Simulation summary

formula, case, functional, remark, result
bare Co(0001) surface, "ordered monolayer of the alkyne C20H38 (R-C≡CH → RCC* + ½ H2, R = octadecyl), packing density 4.76 molecules/nm², 1 per supercell", BEEF-vdW on rev-vdW-DF2 geometries, this kind of calculation missed its lab check; such changes were mostly too negative, change in work function on coating -1.16 eV
pristine (-111) facet of monoclinic-phase ZrO2, "ordered monolayer of the carboxylic acid C13H23F3O2 (R-COOH → RCOO* + H*, R = 12,12,12-trifluorododecyl, H* on a surface anion), packing density 4.51 molecules/nm², 2 per supercell", r2SCAN+rVV10 on rev-vdW-DF2 geometries, this kind of calculation missed its lab check; such changes were mostly too negative, "change in work function on coating (the step in the vacuum level, with no band bending) 1.51 eV"